Calculated properties

r2SCAN+rVV10 gives C5H6N4 (P-1) an electrons per atom (filled shells, C 2p) of 2.6, a band centre from the valence band top (filled shells, C 2p) of -5.48 eV, an electrons per atom (filled shells, H 1s) of 0.6, a band centre from the valence band top (filled shells, H 1s) of -6.48 eV, an electrons per atom (filled shells, N 2p) of 3.9 and a band centre from the valence band top (filled shells, N 2p) of -3.81 eV.
r2SCAN meta-GGA gives Mg8Ag6Sn (R-3) an electrons per atom (filled shells, Ag 4d) of 9.9, a band centre from the Fermi level (filled shells, Ag 4d) of -5.42 eV, an electrons per atom (filled shells, Sn 5s) of 1.7, a band centre from the Fermi level (filled shells, Sn 5s) of -7.45 eV, an electrons per atom (filled shells, Sn 5p) of 3.7 and a band centre from the Fermi level (filled shells, Sn 5p) of -2.89 eV.
r2SCAN meta-GGA gives Ca10(O2)(PO4)6 (P-3) an electrons per atom (filled shells, P 3p) of 1.0, a band centre from the valence band top (filled shells, P 3p) of -5.98 eV, an electrons per atom (filled shells, O 2p) of 5.1 and a band centre from the valence band top (filled shells, O 2p) of -3.60 eV.
r2SCAN meta-GGA predicts that CaPdSi (Imm2) has an electrons per atom (filled shells, Pd 4d) of 9.5, a band centre from the Fermi level (filled shells, Pd 4d) of -3.22 eV, an electrons per atom (filled shells, Si 3p) of 3.3 and a band centre from the Fermi level (filled shells, Si 3p) of -2.69 eV.
r2SCAN meta-GGA predicts that Sc6IrSn2 (P-62m) has an electrons per atom (filled shells, Sc 3d) of 1.8, a band centre from the Fermi level (filled shells, Sc 3d) of -1.62 eV, an electrons per atom (filled shells, Ir 5d) of 8.1, a band centre from the Fermi level (filled shells, Ir 5d) of -3.02 eV, an electrons per atom (filled shells, Sn 5s) of 1.4 and a band centre from the Fermi level (filled shells, Sn 5s) of -7.68 eV.
r2SCAN meta-GGA gives Li14P2O3N6 (P-3) an electrons per atom (filled shells, P 3p) of 1.3, a band centre from the valence band top (filled shells, P 3p) of -4.91 eV, an electrons per atom (filled shells, O 2p) of 5.3, a band centre from the valence band top (filled shells, O 2p) of -3.68 eV, an electrons per atom (filled shells, N 2p) of 4.7 and a band centre from the valence band top (filled shells, N 2p) of -2.07 eV.
r2SCAN+rVV10 gives Cs2BaCd2S4 (C2/m) an electrons per atom (filled shells, S 3p) of 5.3 and a band centre from the valence band top (filled shells, S 3p) of -1.35 eV.
r2SCAN meta-GGA predicts that Y2AcS4 (Cmcm) has an electrons per atom (filled shells, Y 4d) of 1.9, an electrons per atom (filled shells, Ac 6d) of 1.8, an electrons per atom (filled shells, Ac 5f) of 0.4, a band centre from the Fermi level (filled shells, Ac 5f) of -4.50 eV, an electrons per atom (filled shells, S 3p) of 4.7 and a band centre from the Fermi level (filled shells, S 3p) of -4.86 eV.
r2SCAN meta-GGA gives Pb2V2O5(SeO3)2 (P-1) an electrons per atom (filled shells, Se 4p) of 2.1, a band centre from the valence band top (filled shells, Se 4p) of -4.82 eV, an electrons per atom (filled shells, O 2p) of 4.8 and a band centre from the valence band top (filled shells, O 2p) of -2.67 eV.
r2SCAN meta-GGA predicts that SrLaRu2Si2 (P4mm) has an electrons per atom (filled shells, Si 3p) of 2.9 and a band centre from the Fermi level (filled shells, Si 3p) of -3.17 eV.
r2SCAN meta-GGA gives RbRhUS3 (Cmcm) an electrons per atom (filled shells, Rb 4p) of 6.0, a band centre from the Fermi level (filled shells, Rb 4p) of -11.49 eV, an electrons per atom (filled shells, Rh 4d) of 8.1, a band centre from the Fermi level (filled shells, Rh 4d) of -2.43 eV, an electrons per atom (filled shells, U 6d) of 2.8 and an electrons per atom (filled shells, U 5f) of 2.9.
r2SCAN+U gives Sr3Cr(BO3)3 (R-3) an electrons per atom (filled shells, Cr 3d) of 4.1, a band centre from the valence band top (filled shells, Cr 3d) of -2.01 eV, an electrons per atom (filled shells, B 2p) of 1.0, a band centre from the valence band top (filled shells, B 2p) of -4.82 eV, an electrons per atom (filled shells, O 2p) of 5.1 and a band centre from the valence band top (filled shells, O 2p) of -3.07 eV.